First-principles data

Calculations on orthorhombic intermetallic V6Cu3Ag (Amm2) (biaxial ε_∥ = +1%, (100) plane) with DFT-PBEsol yield a mean atomic volume of 13 Å^3/atom.

Calculations on hexagonal intermetallic Ba5Zn6 (P-6m2) with DFT-PBEsol yield an E_form of -0.1 eV per atom.

With DFT (r2SCAN), we obtain for hexagonal intermetallic TaAu2 (P6/mmm) (remark: without LO-TO splitting) a highest Γ-point phonon frequency of 174 1/cm.

With hybrid DFT (HSE06), we obtain for Na2BeSnP2 (P3m1) (on the lattice of Na2BeGeP2) a theoretical minimum direct energy gap of 2.141 eV.

Calculations on Hg5CdS3Se3 (P3m1) (on the lattice of Hg5ZnS3Se3) with hybrid DFT (HSE06) yield a theoretical band-gap energy of 0.3 eV.

Calculations on orthorhombic NaLi2Ba3SbBi2 (Ima2) with DFT (r2SCAN) yield a theoretical band-gap energy of 0.9 eV.

With hybrid DFT (HSE06), we obtain for tetragonal Ca2SiO4 (dicalcium silicate) (I4/mmm) (at a pressure of 16 GPa) a theoretical minimum direct energy gap of 6.997 eV, a Hill shear modulus of 134.2 GPa, an E_Hill of 339.0 GPa, a C11 of 399.2 GPa, a C12 of 144.6 GPa and a C13 of 155.0 GPa. When Ca2SiO4 (phase not stated) at ambient pressure is measured, the Young's modulus is 140 GPa.

With PET-OMAD-S (machine-learned potential), we obtain for trigonal HfWSi2C4 (P3m1) (P3m1 chemical order, 30% hetero-pairs) a Hill shear modulus of 67.15 GPa, an E_Hill of 180.8 GPa, a C11 of 326.1 GPa, a C12 of 119.4 GPa, a C13 of 127.4 GPa and a C33 of 370.0 GPa.

Calculations on tetragonal intermetallic Nb8Cr (I4/mmm) with WC yield a D(E) averaged from about 0.2 eV below to about 0.2 eV above E_F of 1.354 states/eV per atom.

Calculations on monoclinic ordered Hf0.5Zr0.25Ti0.25O2 (C2/m) (biaxial ε_∥ = +0.5%, (001) plane) with hybrid DFT (HSE06) yield a theoretical minimum direct energy gap of 4.151 eV, a hole eff. mass (directional harmonic avg.) of 2.029 m_e, a total energy per atom referenced to zero strain of 0.536 meV/atom and a mean in-plane stress (negative in compression) of 1.660 GPa.

With AM05, we obtain for tetragonal intermetallic TiCr2Pt9 (P4/mmm) a D(E) averaged from about 0.4 eV below to about 0.4 eV above E_F of 0.905 states/eV per atom, a spin polarization ratio near the Fermi energy of 51.86 % and a highest spin magnetic moment among all atomic sites of 2.870 Bohr magnetons.

With DFT (r2SCAN), we obtain for MgIn2SnN4 (I-42m) (on the lattice of MgIn2GeN4) a Hill shear modulus of 52.27 GPa, an E_Hill of 143.8 GPa, a C11 of 235.6 GPa, a C12 of 170.2 GPa and a C13 of 179.1 GPa.

Calculations on tetragonal intermetallic CuCo4 (I4/m) with DFT-PBEsol yield a highest spin magnetic moment among all atomic sites of 1.581 Bohr magnetons.

Calculations on tetragonal ordered FeIn0.2Al0.8 (P4/mmm) with DFT-PBEsol yield a D(E) averaged from about 0.2 eV below to about 0.2 eV above E_F of 1.119 states/eV per atom, a spin polarization ratio near the Fermi energy of -63.60 % and a highest spin magnetic moment among all atomic sites of 2.008 Bohr magnetons.

With hybrid DFT (HSE06), we obtain for rhombohedral ordered HTa0.5Nb0.5O3 (R3) a mean atomic volume of 9 Å^3/atom.

With DFT (r2SCAN), we obtain for SrAu3Al2 (P6/mmm) a density of 9.956 g/cm³, an average distance from each atom to its closest neighbor of 2.762 Å, an a-axis lattice constant of 5.967 Å, a lattice parameter c of 3.962 Å and an avg. NN distance at the Au site (8 neighbors) of 2.804 Å.